Calculated properties

Formula	Symmetry	Method	Net moment [μB/atom]
InTeI	P3m1	r2SCAN+rVV10	0.00
Ba5F4N2	P3m1	hybrid DFT (HSE06)	0.00
Li2MgRuSi	R3m	r2SCAN+rVV10	0.00
Br2Hg3Te2	I213	r2SCAN+rVV10	0.00